According to rev-vdW-DF2, HCOOH* + Br* → HCOO* + HBr* on Mo(110) predosed to 5.3 Br per nm² (1.12 nm² cell) (remark: the layer rearranges into a higher form than its reference, and a lower one may exist) has an O-H separation at the saddle point for the dissociating bond of 1.60 angstrom, a H-Br separation at the saddle point for the nascent bond of 1.51 angstrom, a ν‡ (magnitude of the imaginary frequency, fixed slab) of 28 cm^-1, a total net Bader charge of the adsorbed species in the TS geometry of -1.48 e and a ΔZPE‡ (forward) of -0.15 eV.